Computed values

At the r2SCAN level, Ti3Hg2Cd3B4 (P-6m2) shows a net magnetization of 0.00 μ_B/atom.
At the r2SCAN level, LiRuP3 (P63/mmc) shows a net magnetization of 0.00 μ_B/atom.
At the PBE level, CrPSe (P2_13) shows a cell volume per atom of 17.8 A^3/atom.
According to r2SCAN, β-beryllium oxide has a computed lowest direct bandgap of 8.09 eV. Measurements on BeO (wurtzite, P63mc) find a band gap of 10.5 eV (approximate value).
According to r2SCAN, Sr2Ag2I (P-6m2) has a cell volume per atom of 33.9 A^3/atom.
At the r2SCAN level, a (111) slab of HfZn (Pm-3m) shows a specific surface energy of 2.14 J m⁻².
According to HSE06, Cs3Rb3SeS2 (P-62m) has a computed lowest direct bandgap of 2.88 eV.
According to r2SCAN+U+rVV10, Rb3Ni2MnCl9 (P4/mmm) has a ρ_calc of 3.52 g/cm^3 and an energy above the convex hull of competing phases of 30 meV/atom.
At the r2SCAN level, Eu2BN2Cl (R-3m) shows a cell volume per atom of 19.7 A^3/atom.
According to PBE, Cs4HgBiP (R3m) has a computed lowest direct bandgap of 0.74 eV.
According to PBE, Rb2AgVO4 (Fddd) has a formation energy from the elements of -1.75 eV atom⁻¹.
At the HSE06 level, Cs2CuAlF6 (Fm-3m) shows a computed lowest direct bandgap of 4.17 eV.
At the r2SCAN+rVV10 level, Cs6AuSbPo (P-6) shows a net magnetization of 0.00 μ_B/atom.
At the r2SCAN level, Mn2Fe8C (Cmmm) shows a formation energy from the elements of 0.06 eV atom⁻¹.
At the HSE06 level, BeBrCl (Ima2) shows a computed E_gap of 6.81 eV.
At the HSE06 level, Na2MgS2 (P-3m1) shows a computed lowest direct bandgap of 3.44 eV.